DFT results

formula  symmetry  method  result
ZrCuSn  P63/mmc  DFT-r2SCAN  interband imaginary permittivity ε″ at 3 eV 14; interband imaginary permittivity ε″ at 5 eV 12
CaMgAu  P-62m  DFT-r2SCAN  interband imaginary permittivity ε″ at 3 eV 4.6; interband imaginary permittivity ε″ at 5 eV 4.4
BaNiRhGe2  I-4m2  DFT-r2SCAN  interband imaginary permittivity ε″ at 3 eV 10; interband imaginary permittivity ε″ at 5 eV 6.6
Ti6PdAs2  P-62m  DFT-r2SCAN  interband imaginary permittivity ε″ at 3 eV 16; interband imaginary permittivity ε″ at 5 eV 7.9
Ba2Mg2GeSi  P4mm  DFT-r2SCAN  interband imaginary permittivity ε″ at 0.5 eV 8.3; interband imaginary permittivity ε″ at 0.75 eV 4.4; interband imaginary permittivity ε″ at 1 eV 4.0; interband imaginary permittivity ε″ at 1.25 eV 4.6; interband imaginary permittivity ε″ at 1.5 eV 5.7; interband imaginary permittivity ε″ at 2 eV 21
Y4Cu2AuSb8  I-42m  DFT-r2SCAN  interband imaginary permittivity ε″ at 0.5 eV 29; interband imaginary permittivity ε″ at 0.75 eV 25; interband imaginary permittivity ε″ at 1 eV 21; interband imaginary permittivity ε″ at 1.25 eV 15; interband imaginary permittivity ε″ at 1.5 eV 13; interband imaginary permittivity ε″ at 2 eV 15
Sc3Au2Al4  C2/m  DFT-r2SCAN  interband imaginary permittivity ε″ at 0.5 eV 78; interband imaginary permittivity ε″ at 0.75 eV 49; interband imaginary permittivity ε″ at 1 eV 29; interband imaginary permittivity ε″ at 1.25 eV 27; interband imaginary permittivity ε″ at 1.5 eV 22; interband imaginary permittivity ε″ at 2 eV 15
LaMg4Ag5  P4/mmm  DFT-r2SCAN  interband imaginary permittivity ε″ at 3 eV 4.4; interband imaginary permittivity ε″ at 5 eV 3.2
Ag2ZnSnTe3S  Cm  r2SCAN+rVV10  interband imaginary permittivity ε″ at 3 eV 6.1; interband imaginary permittivity ε″ at 5 eV 10
SrNi3Sn2  C2/m  DFT-r2SCAN  interband imaginary permittivity ε″ at 0.5 eV 80; interband imaginary permittivity ε″ at 0.75 eV 39; interband imaginary permittivity ε″ at 1 eV 29; interband imaginary permittivity ε″ at 1.25 eV 19; interband imaginary permittivity ε″ at 1.5 eV 14; interband imaginary permittivity ε″ at 2 eV 9.2
Ca4AlGe3  Pmm2  DFT-r2SCAN  interband imaginary permittivity ε″ at 3 eV 13; interband imaginary permittivity ε″ at 5 eV 6.6
Mg6Ga5Bi  Cmmm  DFT-r2SCAN  interband imaginary permittivity ε″ at 3 eV 16; interband imaginary permittivity ε″ at 5 eV 2.5
Ta2BP  P6_3/mmc  DFT-r2SCAN  interband imaginary permittivity ε″ at 0.5 eV 39; interband imaginary permittivity ε″ at 0.75 eV 38; interband imaginary permittivity ε″ at 1 eV 32; interband imaginary permittivity ε″ at 1.25 eV 30; interband imaginary permittivity ε″ at 1.5 eV 26; interband imaginary permittivity ε″ at 2 eV 19
EuNbO3  Imma  DFT-r2SCAN  interband imaginary permittivity ε″ at 3 eV 0.90; interband imaginary permittivity ε″ at 5 eV 1.3
Ti3TaN4  Pm-3m  DFT-r2SCAN  interband imaginary permittivity ε″ at 3 eV 2.3; interband imaginary permittivity ε″ at 5 eV 5.4
VMnRuAl  F-43m  DFT-r2SCAN  interband imaginary permittivity ε″ at 0.5 eV 25; interband imaginary permittivity ε″ at 0.75 eV 27; interband imaginary permittivity ε″ at 1 eV 34; interband imaginary permittivity ε″ at 1.25 eV 30; interband imaginary permittivity ε″ at 1.5 eV 34; interband imaginary permittivity ε″ at 2 eV 35
ZnSc6Se3S2  C2/m  DFT-r2SCAN  interband imaginary permittivity ε″ at 0.5 eV 28; interband imaginary permittivity ε″ at 0.75 eV 20; interband imaginary permittivity ε″ at 1 eV 23; interband imaginary permittivity ε″ at 1.25 eV 21; interband imaginary permittivity ε″ at 1.5 eV 16; interband imaginary permittivity ε″ at 2 eV 9.2
VCoRhGa  F-43m  DFT-r2SCAN  interband imaginary permittivity ε″ at 0.5 eV 3.6; interband imaginary permittivity ε″ at 0.75 eV 31; interband imaginary permittivity ε″ at 1 eV 45; interband imaginary permittivity ε″ at 1.25 eV 27; interband imaginary permittivity ε″ at 1.5 eV 16; interband imaginary permittivity ε″ at 2 eV 25
Ca5MgGa6  Immm  DFT-r2SCAN  interband imaginary permittivity ε″ at 0.5 eV 119; interband imaginary permittivity ε″ at 0.75 eV 49; interband imaginary permittivity ε″ at 1 eV 35; interband imaginary permittivity ε″ at 1.25 eV 35; interband imaginary permittivity ε″ at 1.5 eV 25; interband imaginary permittivity ε″ at 2 eV 13
Y3Mg2Ir3Zn  Amm2  DFT-r2SCAN  interband imaginary permittivity ε″ at 3 eV 14; interband imaginary permittivity ε″ at 5 eV 7.3
TiPd14Sn  P4/mmm  DFT-r2SCAN  interband imaginary permittivity ε″ at 3 eV 12; interband imaginary permittivity ε″ at 5 eV 5.3
Ba2CuSn3  Fmmm  DFT-r2SCAN  interband imaginary permittivity ε″ at 3 eV 12; interband imaginary permittivity ε″ at 5 eV 6.2
Zr2Rh5As  Pbam  DFT-r2SCAN  interband imaginary permittivity ε″ at 3 eV 23; interband imaginary permittivity ε″ at 5 eV 14
TiTa2Ir3  Cmmm  DFT-r2SCAN  interband imaginary permittivity ε″ at 3 eV 28; interband imaginary permittivity ε″ at 5 eV 15
TaCu4Zn5  P4/mmm  DFT-r2SCAN  interband imaginary permittivity ε″ at 3 eV 11; interband imaginary permittivity ε″ at 5 eV 7.1
Zr6RhSb2  P-62m  DFT-r2SCAN  interband imaginary permittivity ε″ at 3 eV 13; interband imaginary permittivity ε″ at 5 eV 11
Cu4P  I-42m  DFT-r2SCAN  interband imaginary permittivity ε″ at 0.5 eV 11; interband imaginary permittivity ε″ at 0.75 eV 16; interband imaginary permittivity ε″ at 1 eV 23; interband imaginary permittivity ε″ at 1.25 eV 25; interband imaginary permittivity ε″ at 1.5 eV 19; interband imaginary permittivity ε″ at 2 eV 21
CoNi2IrAl4  R-3m  DFT-r2SCAN  interband imaginary permittivity ε″ at 0.5 eV 65; interband imaginary permittivity ε″ at 0.75 eV 33; interband imaginary permittivity ε″ at 1 eV 29; interband imaginary permittivity ε″ at 1.25 eV 23; interband imaginary permittivity ε″ at 1.5 eV 16; interband imaginary permittivity ε″ at 2 eV 13
Zr2Cu  C2/m  DFT-r2SCAN  interband imaginary permittivity ε″ at 0.5 eV 77; interband imaginary permittivity ε″ at 0.75 eV 48; interband imaginary permittivity ε″ at 1 eV 45; interband imaginary permittivity ε″ at 1.25 eV 38; interband imaginary permittivity ε″ at 1.5 eV 36; interband imaginary permittivity ε″ at 2 eV 22
C15 LuNi2  -  DFT-r2SCAN  interband imaginary permittivity ε″ at 0.5 eV 66; interband imaginary permittivity ε″ at 0.75 eV 83; interband imaginary permittivity ε″ at 1 eV 40; interband imaginary permittivity ε″ at 1.25 eV 32; interband imaginary permittivity ε″ at 1.5 eV 33; interband imaginary permittivity ε″ at 2 eV 26
Zr3CdH  Pm-3m  DFT-r2SCAN  interband imaginary permittivity ε″ at 0.5 eV 58; interband imaginary permittivity ε″ at 0.75 eV 58; interband imaginary permittivity ε″ at 1 eV 50; interband imaginary permittivity ε″ at 1.25 eV 44; interband imaginary permittivity ε″ at 1.5 eV 30; interband imaginary permittivity ε″ at 2 eV 15
Zr2TaB6  P6/mmm  DFT-r2SCAN  interband imaginary permittivity ε″ at 0.5 eV 29; interband imaginary permittivity ε″ at 0.75 eV 25; interband imaginary permittivity ε″ at 1 eV 19; interband imaginary permittivity ε″ at 1.25 eV 18; interband imaginary permittivity ε″ at 1.5 eV 15; interband imaginary permittivity ε″ at 2 eV 14